First-principles data

Q: What does r2SCAN give for a Zn atom (bonded to 6 O; 3.84 Å from the defect) at an O vacancy holding two H (charge 0; as two H on metals; the missing O was bonded to 1 In, 1 Ga and 2 Zn; nearest metals Ga at 1.8 Å, Zn at 2.0 Å, In at 2.2 Å, Zn at 2.3 Å and In at 3.6 Å) in amorphous InGaZnO4 (cooled at 270 K/ps) (remark: such values missed their lab check; a learned potential made the glass)?
A: The ⁶⁷Zn NQCC (C_Q) is -15.0 MHz and the EFG asymmetry parameter η is 0.60.

Q: What does HSE06 on r2SCAN geometries give for a Zn atom (bonded to 5 O; to 4 O without the defect; 3.78 Å from the defect) at interstitial H (charge +1; as a hydroxyl; nearest metals Zn at 2.3 Å, Ga at 2.5 Å, Zn at 2.5 Å, In at 2.6 Å and Zn at 2.9 Å) in amorphous oxide with a metal composition of In:Ga:Zn = 1:1:4 (remark: such values missed their lab check; a learned potential made the glass; includes a lasting rearrangement of the glass)?
A: The ⁶⁷Zn NQCC (C_Q) is 18.5 MHz.

Q: What does LAK on r2SCAN geometries give for a Zn atom (bonded to 4 O; 3.89 Å from the defect) at an O vacancy (charge 0; the missing O was bonded to 3 In and 1 Zn; nearest metals In at 1.8 Å, Zn at 1.8 Å, In at 2.5 Å, In at 3.1 Å and Zn at 3.6 Å) in amorphous oxide with a metal composition of In:Ga:Zn = 4:2:3 (remark: such values missed their lab check; a learned potential made the glass)?
A: The ⁶⁷Zn NQCC (C_Q) is 34.0 MHz.

Q: What does HSE06 on r2SCAN geometries give for a Zn atom (bonded to 4 O; to 5 O without the defect; 3.99 Å from the defect) at interstitial H (charge -1; as H on metal; nearest metals Zn at 1.9 Å, In at 2.0 Å, In at 2.2 Å, Zn at 3.2 Å and Ga at 3.3 Å) in amorphous In-Ga-Zn oxide (In:Ga:Zn = 5:1:6) (remark: such values missed their lab check; a learned potential made the glass; usually not the lowest form at this charge)?
A: The ⁶⁷Zn NQCC (C_Q) is -23.8 MHz.

Q: What does HSE06 on r2SCAN geometries give for a Zn atom (bonded to 5 O; to 4 O without the defect; 2.09 Å from the defect) at an O vacancy (charge +2; the missing O was bonded to 1 In and 3 Zn; nearest metals Zn at 2.1 Å, In at 2.2 Å, Zn at 2.3 Å, Zn at 2.4 Å and In at 3.4 Å) in amorphous In-Zn oxide (In:Zn = 1:3) (remark: such values missed their lab check; a learned potential made the glass; includes a lasting rearrangement of the glass)?
A: The ⁶⁷Zn NQCC (C_Q) is -23.8 MHz.

Q: What does HSE06 on r2SCAN geometries give for a Zn atom (bonded to 4 O at 1.91 to 2.09 Å) in amorphous In-Ga-Zn oxide (In:Ga:Zn = 1:1:2) (defect-free, quenched sample 4) (remark: such values missed their lab check; a learned potential made the glass)?
A: The ⁶⁷Zn NQCC (C_Q) is 26.5 MHz.

Q: What does r2SCAN with semicore states give for a Zn atom (bonded to 4 O at 1.92 to 2.13 Å) in amorphous In-Ga-Zn oxide (In:Ga:Zn = 3:2:1) (defect-free, quenched sample 2) (remark: such values missed their lab check; a learned potential made the glass)?
A: The ⁶⁷Zn NQCC (C_Q) is 22.5 MHz.

Task: estimate the LAK on r2SCAN geometries result for a Zn atom (bonded to 4 O at 1.93 to 2.10 Å) in amorphous In-Zn oxide (In:Zn = 1:2) (defect-free, quenched sample 2) (remark: such values missed their lab check; a learned potential made the glass; the sign means little, as η is near 1).
Answer: ⁶⁷Zn NQCC (C_Q) 18.1 MHz